According to r2SCAN meta-GGA, intermetallic Ti₅Pd₅Cu₂ [C2/m, monoclinic] has a bulk resistivity times mean free path along the axis where the product is largest of 57.6 ×10⁻¹⁶ Ω m².
According to r2SCAN meta-GGA, KBiW₂O₈ (potassium bismuth double tungstate) [C2/c, monoclinic] has an electron effective mass m_e* along the b direction of 1.3 m0, an effective mass of electrons along the crystallographic a axis of 1.8 m0 and an out-of-plane (⊥ ab) electron effective mass m* of 2.0 m0.
According to r2SCAN+rVV10 shifted to the HSE06 gap, Hg2ReBr8 [C2/m] has a theoretical excess of the optical onset over the energy gap of 0.08 eV, a direct-transition absorption onset at α = 10 × 10⁴ cm⁻¹ of 2.57 eV, an absorption coefficient at 589 nm from direct transitions of 0.00 per μm and an ideal solar cell efficiency for a 0.5 μm thick absorber with direct absorption only of 16.1 %.
At the r2SCAN meta-GGA level, Zr13Zn2 [P-1] shows a plasma frequency of 1.84 eV, a Fermi velocity v_F (rms) of 1.89 ×10⁵ m/s, a resistivity–mean free path product (ρλ) of 29.3 ×10⁻¹⁶ Ω m², a minimum unscreened plasma frequency of 1.69 eV, a largest intraband plasma frequency of 2.01 eV and a ρ × λ (best axis) of 25.6 ×10⁻¹⁶ Ω m².
At the r2SCAN+rVV10 level, RbK5Br6 [C2/m] shows a density-of-states mass of conduction electrons of 0.38 m0, a 300 K effective density of conduction-band states N_C of 5.9e+18 cm^-3, an energy offset of the second conduction band from the first of 1.86 eV, a m_h of 3.1 m0, a m_h* (DOS) of 5.3 m0 and a N_V (300 K) of 3.1e+20 cm^-3.
At the r2SCAN+rVV10 level, C₁₂H₉BrCl₃NO [P1̄, triclinic] shows an absolute value of the nuclear quadrupole coupling constant of nitrogen of 3.85 MHz, a position of the highest-frequency peak in the nitrogen NQR spectrum of 3.15 MHz, an EFG V_zz (Br) of 72.6 ×10²¹ V/m², a η_Q(Br) of 0.07, an absolute value of the nuclear quadrupole coupling constant of bromine of 542 MHz and a position of the highest-frequency peak in the bromine NQR spectrum of 271 MHz.
According to r2SCAN meta-GGA, CaY2Ag2 [P4/mbm] has a lightness in the CIE L*a*b* color space of 82, an a* (CIELAB colour) of -1, a CIELAB b* of 14 and a C* of 14.
According to r2SCAN meta-GGA, InF3 [Pnma] has a pressure coefficient of the band gap dE_g/dP of 52.7 meV/GPa, a theoretical volume deformation potential of the band gap a_V of -0.92 eV, a theoretical slope of the minimum direct gap vs. ln(V/V_0) of -1.21 eV and a bulk modulus under hydrostatic loading of 17.4 GPa.
According to r2SCAN meta-GGA, Li3Zn2Sn4 [P63/mmc] has an EFG V_zz (Zn) of 2.21 ×10²¹ V/m², a η_Q(Zn) of 0.00, an absolute value of the nuclear quadrupole coupling constant of zinc of 6.52 MHz and a position of the highest-frequency peak in the zinc NQR spectrum of 1.95 MHz.
According to r2SCAN meta-GGA, La₂Ta₂O₇F₂ [C2/m, monoclinic] has a n(La 5d) per atom summed over filled states of 1.0, a normalized first moment of the occupied La 5d projected density of states about the VBM of -2.98 eV, a n(La 4f) per atom summed over filled states of 0.2, a normalized first moment of the occupied La 4f projected density of states about the VBM of -2.08 eV, a n(Ta 5d) per atom summed over filled states of 2.3 and a normalized first moment of the occupied Ta 5d projected density of states about the VBM of -3.65 eV.
According to r2SCAN meta-GGA, strontium palladium phosphide (Sr₂Pd₆P) [C2/m, monoclinic] has a mean atoms-in-molecules (AIM) basin volume for Sr of 16.7 Å^3, a mean atoms-in-molecules (AIM) basin volume for Pd of 19.7 Å^3 and a mean atoms-in-molecules (AIM) basin volume for P of 14.9 Å^3.
According to r2SCAN+U, calcium copper vanadium oxide (Ca₃Cu₂V₃O₁₂) [I4₁/acd, tetragonal] has a V–O nearest-neighbor distance of 1.71 Å, a Cu–O nearest-neighbor distance of 2.06 Å and a Ca–O nearest-neighbor distance of 2.40 Å.
According to r2SCAN meta-GGA, calcium silver nitride (Ca₂AgN) [Cmcm, orthorhombic] has a shear modulus of 33.1 GPa, an elastic modulus (E) of 82.7 GPa, a Poisson's ratio of 0.25, a density ρ of 4.16 g cm⁻³, a bulk modulus under hydrostatic loading of 54.5 GPa and an elastic anisotropy index Aᵁ of 0.13.
At the r2SCAN meta-GGA level, intermetallic CaPd₄In₂Sn [R3̄m, rhombohedral] shows a compression modulus of 103 GPa.
According to r2SCAN+rVV10, orthorhombic GeS2 [Fdd2] has a valence-band separation E_v1 − E_v2 of 0.00 eV.
According to r2SCAN shifted to the HSE06 gap, intermetallic HfOsBe₄ [F4̄3m, cubic] has an absorption coefficient at 589 nm from direct transitions of 22 per μm and an ideal solar cell efficiency for a 0.5 μm thick absorber with direct absorption only of 14.1 %.
According to r2SCAN+U, Fe(VO)2(PO4)2 [P21/c] has a 46 component of the elastic stiffness tensor in Voigt notation of -1.4 GPa.
According to r2SCAN+rVV10, Cs₂CdBr₄ (caesium tetrabromocadmate) [P2₁/c, monoclinic] has an EFG V_zz (Cd) of -2.36 ×10²¹ V/m² and a η_Q(Cd) of 0.16.
According to r2SCAN meta-GGA, CrMn₂AsN [I4̄2m, tetragonal] has a D(E_F) of 0.32 per eV per atom.
At the r2SCAN meta-GGA level, intermetallic Hf₆Pt₇Al₁₆ [Fm3̄m, cubic] shows a compression modulus of 161 GPa.
According to r2SCAN meta-GGA, intermetallic LaMg₂In [F4̄3m, cubic] has a 11 component of the elastic stiffness tensor in Voigt notation of 64.3 GPa, a 12 component of the elastic stiffness tensor in Voigt notation of 35.5 GPa and a 44 component of the elastic stiffness tensor in Voigt notation of 24.1 GPa.
According to r2SCAN meta-GGA, Sc4Zr5 [I4/mmm] has a bare Drude plasma energy of 2.96 eV, a minimum unscreened plasma energy over polarizations of 2.72 eV, a ħω of the lowest plasmon of 7.14 eV, a plasmonic quality factor −ε_1/ε_2 at 633 nm of 0.35, a solar energy absorption of an opaque layer of 38 % and a luminous transmittance T_lum for a 10 nm thin film of 30 %.
According to r2SCAN meta-GGA, SrSF [C2/m] has a shear modulus of 28.7 GPa, an elastic modulus (E) of 72.5 GPa, a Poisson's ratio of 0.27, a density ρ of 3.92 g cm⁻³, a bulk modulus under hydrostatic loading of 49.2 GPa and an elastic anisotropy index Aᵁ of 0.83.
According to r2SCAN meta-GGA, actinium cobalt nitride (AcCoN₃) [C2/m, monoclinic] has a mean atoms-in-molecules (AIM) basin volume for Co of 15.3 Å^3, a mean atoms-in-molecules (AIM) basin volume for Ac of 25.1 Å^3 and a mean atoms-in-molecules (AIM) basin volume for N of 14.5 Å^3.
At the HSE06 hybrid DFT level, gold iridium selenide (AuIrSe₂) [R3̄m, rhombohedral] shows a theoretical VBM–CBM gap of 1.5 eV.
At the r2SCAN+U level, CoMn2TiO6 [R3] shows a 11 component of the elastic stiffness tensor in Voigt notation of 326 GPa, a 12 component of the elastic stiffness tensor in Voigt notation of 152 GPa, a 13 component of the elastic stiffness tensor in Voigt notation of 121 GPa, a 33 component of the elastic stiffness tensor in Voigt notation of 262 GPa, a 44 component of the elastic stiffness tensor in Voigt notation of 60.0 GPa and a 14 component of the elastic stiffness tensor in Voigt notation of 10.0 GPa.
At the r2SCAN+rVV10 level, Ra₂OI₂ [Ibam, orthorhombic] shows a n(O 2p) per atom summed over filled states of 5.5, a normalized first moment of the occupied O 2p projected density of states about the VBM of -0.40 eV, a n(I 5p) per atom summed over filled states of 5.7 and a normalized first moment of the occupied I 5p projected density of states about the VBM of -1.67 eV.
At the r2SCAN+U shifted to the HSE06 gap level, SrCr₃(P₂O₇)₂ [P2₁/c, monoclinic] shows a refractive index along the b axis at 589 nm of 1.66, a refractive index at 589 nm nearly normal to the bc plane of 1.67 and a refractive index at 8° from [001] at a wavelength of 589 nm of 1.68.
According to r2SCAN+U, Mn₂P₅O₁₅ [P2/c, monoclinic] has a V/N of 12 Å³ per atom.
According to r2SCAN meta-GGA, Sr2AgF8 [Immm] has a magnetic moment of 0.0 μB per atom.
At the r2SCAN+rVV10 level, thulium antimonide (Tm₅Sb₃) [Pnma, orthorhombic] shows a Tm–Sb nearest-neighbor distance of 2.94 Å.
At the r2SCAN+rVV10 shifted to the HSE06 gap level, HgGa₄As₄Se [R3m, rhombohedral] shows a theoretical excess of the optical onset over the energy gap of 0.11 eV, a direct-transition absorption onset at α = 10 × 10⁴ cm⁻¹ of 2.34 eV, an absorption coefficient at 589 nm from direct transitions of 6.8 per μm and an ideal solar cell efficiency for a 0.5 μm thick absorber with direct absorption only of 27.8 %.